SiO$_2$(101) (α-cristobalite, single SiOH: 4.9 nm⁻²), C atom (in C16H36MgN4; bonded to 3 H and C; C-C 1.50 Å; one of 2 alike) of reacted bis(N,N'-diisopropylacetamidinato)magnesium (turned into C16H36MgN4 (with H2 from the slab, on O)), areal coverage of 0.61 per square nanometer by r2SCAN ΔSCF on r2SCAN+rVV10 geometries (remark: its lab check passed, but had no case like this; other products may be lower) => C 1s core ionization energy (relative to the vacuum level of the surface with no adsorbate, calibrated using one experimental peak) 291.56 eV